DFT results

Within PBEsol+SOC, SrCuO6I (P312) (under uniaxial strain of +0.75% in the [1-100] direction) is found to have a magnetic moment of 0.22 μB/atom. Within r2SCAN, Co3Pt (Pm-3m) is found to have a magnetic moment of 1.60 μB/atom. Within PBEsol+SOC, MnTe (P42/mnm) (remark: not the ground state) is found to have a magnetic moment of 2.49 μB/atom. Within LDA, TaWV2S8 (Pmm2) (+2.4% biaxial strain in the (010) plane) is found to have a magnetic moment of 0.07 μB/atom.